Simulation summary

[r²SCAN] LiF (Fm-3m), cleavage along the (211) plane, cleavage across an interplanar gap of 0.81 Å, exposing Li and F atoms on each side (remark: not checked against measurements): rigid work of separation (both faces together, unrelaxed) = 4.14 J/m², peak traction (in rigid separation) = 21.6 GPa, opening at the peak traction = 0.6 Å, rigid work of separation per broken bond = 0.63 eV